Simulation summary

Pd_3 cluster supported on a MoSe2 monolayer, most stable flat-lying geometry
functional: r2SCAN+rVV10
shortest Pd-Pd distance in the cluster: 2.85 Å
distance to the nearest surface Se atom: 2.38 Å
Bader charge transfer from the cluster to the support (positive when the cluster loses electrons): 0.09 e
Hirshfeld-partitioned net spin moment on the supported cluster: 0.0 μ_B
cluster–support adhesion energy, E_adh (gas-phase cluster fixed in the adsorbed geometry as reference, positive for binding): 4.65 eV

Pd_3 cluster on the clean NiAl(110) surface, most stable flat-lying geometry
functional: r2SCAN+rVV10
shortest Pd-Pd distance in the cluster: 2.81 Å
distance to the nearest surface Al atom: 2.40 Å
Bader charge transfer from the cluster to the support (positive when the cluster loses electrons): -2.58 e
Hirshfeld-partitioned net spin moment on the supported cluster: 0.0 μ_B
cluster–support adhesion energy, E_adh (gas-phase cluster fixed in the adsorbed geometry as reference, positive for binding): 10.68 eV

a 3-atom Pd cluster on TiN(111), with a full layer of O in the places of the next N, lowest heaped or upright form
functional: r2SCAN+rVV10
remark: an idealized termination
shortest Pd-Pd distance in the cluster: 2.45 Å
distance to the nearest surface O atom: 2.07 Å
Bader charge transfer from the cluster to the support (positive when the cluster loses electrons): 0.49 e
Hirshfeld-partitioned net spin moment on the supported cluster: 0.8 μ_B
cluster–support adhesion energy, E_adh (gas-phase cluster fixed in the adsorbed geometry as reference, positive for binding): 1.93 eV

Pd_4 cluster on the clean ZrN(100) surface, lowest in energy among the heaped or upright isomers
functional: r2SCAN+rVV10
remark: the program warned about an electronic state
shortest Pd-Pd distance in the cluster: 2.58 Å
distance to the nearest surface N atom: 2.04 Å
Bader charge transfer from the cluster to the support (positive when the cluster loses electrons): -1.43 e
Hirshfeld-partitioned net spin moment on the supported cluster: 0.0 μ_B
cluster–support adhesion energy, E_adh (gas-phase cluster fixed in the adsorbed geometry as reference, positive for binding): 8.77 eV